First-principles data

formula	symmetry	case	method	Bader charge of Cr [e]	magnetic moment of Cr [μB]	relaxation volume [Å³]	shortest Cr-Si distance [Å]	shortest Cr-Ti distance [Å]
TiSi2 (titanium disilicide)	Fddd	chromium atom occupying a titanium lattice site	r2SCAN meta-GGA	0.51	0.6	-7.4	2.49	3.20